[r2SCAN+rVV10] α-quartz SiO2(10-10) with 7.6 vicinal silanols per nm², band of the Si-O stretch of OH bonded to Si (mixed with the motion of the slab's own bonds; bend of OH bonded to Si; the 2nd highest in wavenumber of 3 such; 2 modes per cell) at the reacting site after the step O-H* + HfCl4 → O-HfCl3* + HCl, A_cell = 1.3 nm² (remark: such values missed their lab check in r2SCAN+rVV10; the product may have lower forms; less sure, as it couples to atoms that were held): harmonic vibrational frequency of the band's lowest mode = 925 cm⁻¹, harmonic wave number of the uppermost mode in the band = 939 cm⁻¹, harmonic frequency (E ⊥ surface) = 939 cm⁻¹, harmonic frequency for in-plane polarization = 926 cm⁻¹